MgCd2ZnTe4 [P1], neutral Cd-on-Zn antisite, 32-atom cell
functional: PBE0@PBE
calculated widest gap near the Fermi level: 2.488 eV
calculated gap between filled and empty levels: 2.488 eV

MoSe2, atomically thin sheet
functional: PBE
mean in-plane Young's modulus of the sheet: 103.7 N/m

TiGeSi2N4O2 [P1]
functional: PBEsol
remark: doubtful
hole mass (harmonic mean over directions): 1.772 m_e

AlB2-type TaB2, substitutional Nb on the Ta site, x_Nb = 12.5%
functional: r²SCAN
density of states within about 0.4 eV of the Fermi level: 0.299 states/eV per atom

InLiAg6S4 [I222]
functional: PBE+D3(BJ)
remark: doubtful: it includes the strain energy of another functional's geometry
energy of formation: -0.2 eV per atom

zincblende AlP (110) surface [F-43m], t_film = 9.7 Å
functional: r²SCAN
ionization potential: 6.0 eV

SnCuO2 [P4mm], atomically thin sheet, 1-layer slab
functional: LDA+U
remark: doubtful
density of states within about 0.2 eV of the Fermi level: 0.242 states/eV per atom

CsCuCl2Br [Cmcm]
functional: PBEsol
volume: 27 Å³ per atom